1. quartz (silicon(IV) oxide) (P3$_2$21), $\mathrm{C_{i}}$ defect, charge -1, spin 1/2, about C1 symmetry, nucleus: Si with 5 O at 1.64 to 1.84 Å, 3.01 Å from the atom with the most spin: r²SCAN on HSE06 geometries (remark: the isotropic part lacks core polarization) ²⁹Si isotropic hyperfine coupling constant -36.9 MHz, A$_{dip}$(²⁹Si) (A∥ = A$_{iso}$ + 2A_dip) -3.24 MHz
2. 4H-SiC (P63mc), P on C's site next to a vacancy of C, 4H polytype, charge 0, spin 1/2, on the hexagonal site of C and the quasi-cubic site of C, about Cs symmetry, nucleus: Si with 3 C at 1.90 to 1.92 Å, with the most spin, mean of 2 alike: r²SCAN on HSE06 geometries (remark: this charge is never the stable one; the isotropic part lacks core polarization) ²⁹Si isotropic hyperfine coupling constant -287 MHz, A$_{dip}$(²⁹Si) (A∥ = A$_{iso}$ + 2A_dip) -28.3 MHz
3. diamond cubic Si (Fd-3m), C on Si's site next to interstitial C, charge -1, spin 1/2, about C2v symmetry, nucleus: Si with 1 C at 1.85 Å and 3 Si at 2.34 to 2.43 Å, 2.77 Å from the atom with the most spin, mean of 2 alike: HSE06 hybrid DFT (remark: the isotropic part lacks core polarization) ²⁹Si isotropic hyperfine coupling constant -124 MHz, A$_{dip}$(²⁹Si) (A∥ = A$_{iso}$ + 2A_dip) -5.64 MHz
4. β-Si3N4 (P63/m), B on Si's site next to a vacancy of N, charge -1, spin 1/2, on the N site with 3 Si at a mean 1.73 Å, about Cs symmetry, nucleus: Si with 3 N at 1.81 to 1.83 Å, with the most spin, mean of 2 alike: DD-PBE0 on HSE06 geometries (remark: this charge is never the stable one; the isotropic part lacks core polarization) ²⁹Si isotropic hyperfine coupling constant -973 MHz, A$_{dip}$(²⁹Si) (A∥ = A$_{iso}$ + 2A_dip) -29.1 MHz
5. disilicon dinitride oxide (Cmc2$_1$), $\mathrm{V_{N}}$ defect, charge -2, spin 1/2, about C1 symmetry, nucleus: Si with 1 O at 1.72 Å, 2 N at 1.88 to 1.98 Å and 2 Si at 2.36 to 2.37 Å, with the most spin: HSE06 hybrid DFT (remark: the isotropic part lacks core polarization) ²⁹Si isotropic hyperfine coupling constant -432 MHz, A$_{dip}$(²⁹Si) (A∥ = A$_{iso}$ + 2A_dip) -23.6 MHz
6. zinc-blende Si$_{0.5}$Ge$_{0.5}$, $\mathrm{V_{Si}}$ defect, an ordered alloy, charge +1, spin 1/2, about C3v symmetry, nucleus: Si with 4 Ge at 2.40 Å, 4.68 Å from the atom with the most spin, mean of 3 alike: r²SCAN on HSE06 geometries (remark: sensitive to the k-mesh; the isotropic part lacks core polarization) ²⁹Si isotropic hyperfine coupling constant 2.82 MHz, A$_{dip}$(²⁹Si) (A∥ = A$_{iso}$ + 2A_dip) -0.41 MHz
7. α-Al2O3 (R-3c), Si on Al's site next to interstitial H, charge -1, spin 1/2, about C3 symmetry, nucleus: Si with 1 H at 1.41 Å and 3 O at 1.80 Å, part of the defect and with the most spin: r²SCAN on HSE06 geometries (remark: the isotropic part lacks core polarization) ²⁹Si isotropic hyperfine coupling constant -2134 MHz, A$_{dip}$(²⁹Si) (A∥ = A$_{iso}$ + 2A_dip) -54.5 MHz